* Rh(CH2CHCH2)(CO)2 adsorbed on Al/Rh-terminated RhAl(110) precovered with 4.0 Al(CH3) per nm², 1.01 nm² cell: rev-vdW-DF2 (remark: an adsorbed state may be short-lived) nearest surface Al distance from adsorbate Rh 2.56 Å, minimum Rh-Rh bond length between adsorbate and surface 2.79 Å, nearest surface Rh distance from adsorbate C 1.95 Å, largest Rh-C bond length inside the adsorbate 2.19 Å, C-C bond length of the adsorbed species 1.41 Å, internal C-O bond length of the adsorbate 1.19 Å